formula  symmetry  case  functional  remark  result
amorphous InGaO_x (In/Ga = 3/1)  -  In atom (bonded to 4 O; 3.06 Å from the defect) at an O vacancy (charge +2; the missing O was bonded to 2 In and 1 Ga; nearest metals Ga at 2.1 Å, In at 2.5 Å, In at 2.7 Å, In at 3.1 Å and In at 3.2 Å)  r2SCAN  such values missed their lab check, which had only other elements; a learned potential made the glass  quadrupole coupling constant C_Q of ¹¹⁵In -226 MHz; EFG asymmetry parameter η 0.27
MgZn7Se8  F-43m  P on Mg's site, an ordered alloy  HSE06  -  dNN(P–Se) at q = +3 2.25 Å; P off-site displacement, q = +3 0.00 Å; dNN(P–Se) at q = +2 2.33 Å; P off-site displacement, q = +2 0.03 Å; dNN(P–Se) at q = +1 2.39 Å; P off-site displacement, q = +1 0.12 Å
amorphous GaZnO_x (Ga/Zn = 5/1)  -  O atom (bonded to 3 Ga at 1.85 to 1.98 Å), defect-free, quenched sample 4  r2SCAN  such values missed their lab check; a learned potential made the glass  ¹⁷O quadrupolar coupling constant C_Q 6.12 MHz; EFG asymmetry parameter η 0.44
dissociation of adsorbed SiHCl₃ into adsorbed SiCl₃ and H on Br-covered, Si-terminated tetragonal MoSi₂(112) (6.5 Br nm⁻²)  -  1.24 nm² cell  RPBE//rev-vdW-DF2  the surface itself rearranges; the layer rearranges into a lower form than its reference; the layer has a lower arrangement that the search missed; counts from the reactant's rearranged layer; the top may be too high, as its layer is in a higher form than the reactant's; the reactant is unbound in this method, so this means little  forward barrier Ea,fwd, referenced to the adsorbed reactant 2.67 eV
tetragonal SrTiO3  I4/mcm  Pt on Ti's site, charge -1, spin 1/2, about C1 symmetry, nucleus: Pt with 6 O at 2.00 to 2.17 Å, part of the defect and with the most spin  PBEsol on HSE06 geometries  some of the distortion may be the host's own  net spin within the atom's Voronoi cell 0.491 electrons
initially bare cubic TaN(100), then modified (added F: 2.6 per nm²)  -  recoil ejection of F from the surface, kick along the outward normal to the F atom, which has 1 F-Ta bond to the surface and is outermost, 0.77 nm² cell at 0 K  r2SCAN molecular dynamics  not checked against measurements  outward kinetic energy of escaped fluorine (estimated, 8.91 eV recoil) 2.75 eV
rock-salt magnesium oxide  -  Tc dopant on a Mg site, net spin 2 μB at charge +1 and 1 μB at charge 0  HSE06  -  offset ΔQ of the potential energy curve minima for charge states +1 and 0 1.07 amu^½ Å; maximum ionic displacement between the +1 and 0 charge states 0.10 Å
C-type yttria  -  defect pair of a Hf dopant on an Y site and a native O interstitial, in its lowest form at each charge  HSE06  the supercell may bias an open shell's anisotropy; unreliable, as a carrier is only weakly bound; not checked against measurements  defect level E(-1/-2) − Ev, hydrostatic strain with ΔV/V₀ = -1.5% 5.640 eV; defect level E(-1/-2) − Ev, hydrostatic strain with ΔV/V₀ = +1.5% 5.537 eV; (-1/-2) transition level above the valence band maximum under -2% biaxial (001) in-plane strain, for the lowest-energy orientation 5.637 eV; (-1/-2) transition level above the valence band maximum under +2% biaxial (001) in-plane strain, for the lowest-energy orientation 5.485 eV; thermodynamic transition level (-1/-2) relative to the valence band maximum, uniaxial stress along [110] giving -1% strain, energetically preferred orientation 5.606 eV; thermodynamic transition level (-1/-2) relative to the valence band maximum, uniaxial stress along [110] giving +1% strain, energetically preferred orientation 5.572 eV